Calculated properties

* LaO₄Sb [I4₁/a], (001) surface plane, d_slab = 11.6 Å: DFT-r2SCAN surface energy γ 0.88 J/m2
* Cs₂H₆MnNa [P3̄m1], (112̄0) surface plane, d_slab = 12.4 Å: MS0 largest atomic spin magnetic moment 1.960 Bohr magnetons
* AuBaBiPtSb [P2₁/m]: DFT-PBEsol heat of formation -0.70 eV per atom
* cubic spinel Ga₂O₄Zn, Co-on-Ga substitution, on 1 of 8 sublattice sites: sX-LDA calculated max. energy gap near E_F 4.584 eV, calculated highest occupied to lowest unoccupied eigenvalue gap 4.584 eV
* La4Pt3Au [Pmm2], neutral La vacancy (next to 4 Au and 3 Pt), 32-atom cell: HSEsol density of electronic states g(E) within roughly 0.4 eV on either side of the Fermi level 0.638 states/eV per atom
* Ge₄Mo₃Si₄Ta [Pm], As-on-Si substitution (next to 3 Ge, 3 Mo, 2 Si and 2 Ta), on 1 of 8 sublattice sites: optPBE-vdW density of electronic states g(E) within roughly 0.4 eV on either side of the Fermi level 0.179 states/eV per atom
* La2AsTe [R3m], P substituting for Te, 1 in 13: DFT-r2SCAN density of electronic states g(E) within roughly 0.4 eV on either side of the Fermi level 0.509 states/eV per atom
* AlGaLa [P6₃/mmc], In-on-Al substitution, on 1 of 8 sublattice sites: DFT-PBEsol energy of substitution 0.05 eV
* CoIrSiTi [F4̄3m]: HSE12s (remark: not the ground state) net magnetic moment μ 0.50 Bohr magnetons per atom
* AgNi₅Te₈ [I4̄m2], neutral Ag-on-Ni antisite defect (4-fold site), 28-atom cell, μ_i = μ_i(pure element): DFT-PBEsol formation energy E_f 0.33 eV
* N₆Sr [Fddd], neutral O at an interstitial site, 56-atom host supercell: PBE0 calculated max. energy gap near E_F 4.613 eV, calculated highest occupied to lowest unoccupied eigenvalue gap 4.613 eV
* D019 GaMn₃, W-on-Ga substitution, on 1 of 6 sublattice sites: rMS-RPBEl (remark: not the ground state; doubtful: it includes the strain energy of another functional's geometry) energy of substitution 1.26 eV
* ordered Rb₀.₅Na₀.₅MgP [P4mm], neutral missing P atom (site 1 of 2), 24-atom host supercell: r2SCAN+D3(BJ)-ATM (remark: doubtful) calculated max. energy gap near E_F 0.507 eV
* CuIr₄RuW₂ [P3m1], (112̄0) surface plane, d_slab = 4.1 Å: BLYP (remark: doubtful: it includes the strain energy of another functional's geometry) surface energy γ 2.41 J/m2
* Pd₂W [Immm], (100) surface plane, d_slab = 6.9 Å: DFT (LDA) electron work function 4.75 eV
* ordered Si₀.₅Ge₀.₂₅Sn₀.₂₅ [Fmm2], (010) surface plane, 4.8 Å film with H-terminated surfaces: EV93 electron affinity 3.31 eV
* GePtSi₂Zr₂ [Pmn2₁], (100) surface plane, d_slab = 6.0 Å: HSEsol electron work function 4.24 eV
* ordered Ge₀.₄Si₀.₆ [C2/c]: MS-PBEl calculated lowest direct bandgap 1.594 eV
* TaTiW₂ [P3̄m1]: DFT-r2SCAN a-axis length 4.530 Å, unit-cell parameter c 11.09 Å
* AsMnS₄ [C2/m]: DFT-HSE06 (remark: doubtful: it includes the strain energy of another functional's geometry) heat of formation -0.24 eV per atom
* Cd₂HgS₃ [P6₃mc], neutral missing Cd atom (site 2 of 2), 36-atom cell, μ_i = μ_i(pure element): DFT-PBEsol (remark: doubtful) formation energy E_f 3.80 eV
* CaO₆V₂ [C2/c]: HISS calculated lowest direct bandgap 5.615 eV
* N₄TaW₃ [P6̄m2], (112̄0) surface plane, d_slab = 5.7 Å: r2SCAN+SOC electron work function 4.64 eV
* Ir3Co [P-6m2], Pd substituting for Ir (next to 12 Ir), 1 in 27: rMS-RPBEl (remark: doubtful: it includes the strain energy of another functional's geometry) energy of substitution 0.31 eV
* Ag₅Ge₂O₆ [P3̄1m], neutral Ge-on-Ag antisite defect (10-fold site), 39-atom host supercell: DFT-PBEsol density of electronic states g(E) within roughly 0.4 eV on either side of the Fermi level 0.183 states/eV per atom
* Hf₂IrO₈Ti [Cmm2], (100) surface plane, d_slab = 10.0 Å: DFT-HSE06 electron work function 6.54 eV
* AuCrPd₂ [P4/mmm]: BEEF-vdW density of electronic states g(E) within roughly 0.4 eV on either side of the Fermi level 0.943 states/eV per atom, spin polarisation near the Fermi level 64.36 %, largest atomic spin magnetic moment 3.385 Bohr magnetons
* AgGeMg₂Te₄ [I4̄2m]: DFT-PBEsol density of electronic states g(E) within roughly 0.4 eV on either side of the Fermi level 0.300 states/eV per atom
* Mg₂Pd₃Sb [P3̄m1], (101̄0) surface plane, d_slab = 3.9 Å: DFT-r2SCAN mean NN distance 2.591 Å, geometric slab thickness excluding atomic radii 2.686 Å, min. internuclear distance 2.483 Å
* EuGe₂Rh₂ [I4/mmm], (100) surface plane, d_slab = 8.2 Å: HSEsol (remark: doubtful: it includes the strain energy of another functional's geometry) surface energy γ 1.61 J/m2
* SbSn₄Sr₃ [I4/mcm]: HISS density of electronic states g(E) within roughly 0.4 eV on either side of the Fermi level 0.408 states/eV per atom
* Al₂Rh₂Sr [P4/nmm], (100) surface plane, d_slab = 6.5 Å: DFT-PBEsol density of electronic states g(E) within roughly 0.2 eV on either side of the Fermi level 0.485 states/eV per atom